formula, symmetry, case, theory, remark, ideal biaxial tensile strength σid (first peak in true stress) [GPa], biaxial engineering strain ε_peak corresponding to the peak stress [%]
tetragonal AlTi, P4/mmm, "CuAu-type (L1_0), balanced biaxial tension within (110), zero stress normal to the plane", RPBE, not checked against measurements; in r2SCAN an instability sets in before the peak, 19.9, 22